DFT (PBEsol) gives Hf2AlSi2 in C2/m a density of states within about 0.4 eV of the Fermi level of 0.402 states/eV per atom.
SevenNet-0 (machine-learned potential) predicts that Ba2N2H in C2/c (+2% biaxial strain in the (001) plane, other dimensions held) (remark: without LO-TO splitting) has a highest zone-center phonon of 1329 cm-1.
vdW-DF2 gives Mg$_{2}$RuGa in P6$_{3}$/mmc, #194 a density of states within about 0.2 eV of the Fermi level of 0.519 states/eV per atom.
optB88-vdW predicts that AuSiAs in R3m, #160 (under uniaxial strain of +3% in the [11-20] direction) has a calculated band gap of 0.8 eV.